DFT results

According to DFT-HSE06, Na on Ti's site in rutile TiO2 [P42/mnm] has a trap level E_t − E_v (+1/-3) of 0.77 eV and a trap depth E_c − E_t (+1/-3) of 2.63 eV.